Computed values

DFT-r2SCAN run on Cu3 Ga8 Ir3 (Pm3̄m, #221), (111) face (remark: perhaps lowered by a distortion) finished: surface energy = 0.87 J/m²
DFT-r2SCAN run on Mg1 N2 Zn2 (P3̄m1, #164) finished: volume = 10.9 Å³ per atom
DFT-HSE06 run on CsTaF6 (R-3) finished: theoretical least direct gap = 8.72 eV, theoretical band gap with spin-orbit coupling = 8.53 eV
DFT-r2SCAN run on C1 Hf1 (P6₃/mmc, #194) finished: elongation of the equilibrium shape = 1.29, flatness of the equilibrium shape = 1, share of the equilibrium shape on its main form of face = 49 %, mean surface energy of the equilibrium shape = 2.29 J/m², formation energy of a 5 nm particle = -0.562 eV per atom, sphericity of the equilibrium shape = 0.93 [experimental value: C1 Hf1 (phase not stated): mean surface energy = 1.825 J/m² (1773 K, multiphase equilibrium)]
DFT-HSE06 run on Ga1 O6 Sc3 (R3̄, #148) finished: theoretical least direct gap = 6.38 eV, density = 4.40 g/cm³, energy above competing phases = 13 meV/atom
DFT-r2SCAN run on PdCu3Sb2 (P-4m2) finished: energy of formation = -0.10 eV per atom
DFT-r2SCAN run on Ag2 Mg1 S1 Se3 Si1 (Cm, #8) finished: net moment = 0.00 μB per atom
DFT-r2SCAN run on wurtz-stannite AgCd₂GaS₄ finished: density = 4.70 g/cm³, energy above competing phases = -1 meV/atom, cohesive energy = 3.17 eV/atom [experimental value: density = 4.726 g/cm³ (orthorhombic, X-ray density)]
DFT-r2SCAN run on B1 N1 Ti2 (I4₁/amd, #141) finished: net moment = 0.00 μB per atom
DFT-r2SCAN run on Ni4 Pt2 Ta3 (I4/mmm, #139) finished: states at Fermi level = 0.38 per eV per atom
DFT-r2SCAN run on Au2 Ga1 Sc1 (Cmcm, #63) finished: density = 11.59 g/cm³, energy above competing phases = 31 meV/atom, cohesive energy = 4.09 eV/atom, states at Fermi level = 0.46 per eV per atom
DFT-r2SCAN run on Na3 O6 Sr2 Ta1 (Fddd, #70) finished: shear modulus = 40 GPa, Young's modulus = 101 GPa
DFT-r2SCAN run on BaCu2Si2 (I4/mmm), (112) surface finished: work function = 3.37 eV
DFT-r2SCAN run on Al3 Co5 (I4/mmm, #139) finished: energy of formation = -0.38 eV per atom
G0W0 with spin-orbit coupling run on Ba1 Cd1 H4 (Pnma, #62) finished: theoretical band gap = 4.32 eV
DFT-r2SCAN run on Cu1 Li7 O16 Si4 Sr4 (P2, #3) finished: volume = 11.2 Å³ per atom